First-principles data

| Crystal | Symmetry | System | Functional | Calculated E$_{g}$ [eV] |
|---|---|---|---|---|
| PdNb2S6 | C2/m | - | optB88-vdW | 0.00 |
| cubic Mn$_{2}$CoSn | F$\bar{4}$3m | -1% isotropic strain within the (111) plane | HSE | 0.00 |